| Formula | Symmetry | Theory | Magnetic moment per atom [μ_B/atom] |
|---|---|---|---|
| CaEu2Te3 | P-3m1 | r2SCAN+rVV10 | 2.33 |
| Mn5Co | C2/m | DFT-r2SCAN | 0.00 |
| Na2CeYS4 | P2/m | DFT-r2SCAN | 0.12 |
| MgScMoO4 | Imma | r2SCAN+U | 0.00 |
| Ca9Fe2N8 | C2/m | DFT-r2SCAN | 0.00 |
| Na2UTe3 | C2/m | r2SCAN+rVV10 | 0.33 |
| MgZr3Mn2 | P4/mmm | DFT-r2SCAN | 0.87 |
| MnTeCl6 | C2/m | r2SCAN+U+rVV10 | 0.00 |
| Cr3NiRh6 | P21/m | DFT-r2SCAN | 0.00 |
| Pa2S3 | Pnma | DFT-r2SCAN | 0.00 |
| Rb2Ca2NpO6 | C2/m | DFT-r2SCAN | 0.09 |
| LiBa2PtO6 | Fm-3m | DFT-r2SCAN | 0.00 |
| CrTa3Se8 | P-6m2 | r2SCAN+rVV10 | 0.07 |
| K2AgPuCl8 | P2/m | r2SCAN+rVV10 | 0.25 |
| CeTeSe | Immm | r2SCAN+rVV10 | 0.26 |
| NaMnZrS3 | Cmcm | DFT-r2SCAN | 0.67 |
| YMnFe | Imma | DFT-r2SCAN | 0.00 |
| TaV5C6 | C2/m | DFT-r2SCAN | 0.00 |
| CsNiFeF6 | Imma | r2SCAN+U | 0.33 |
| TiNi14Al | P4/mmm | DFT-r2SCAN | 0.45 |
| Y4NiSe3 | Cmmm | DFT-r2SCAN | 0.00 |
| Cs2PuCl4 | I4/mmm | r2SCAN+rVV10 | 0.86 |
| VNiPd2As2 | Pmc21 | DFT-r2SCAN | 0.00 |
| FePd7 | Fm-3m | DFT-r2SCAN | 0.75 |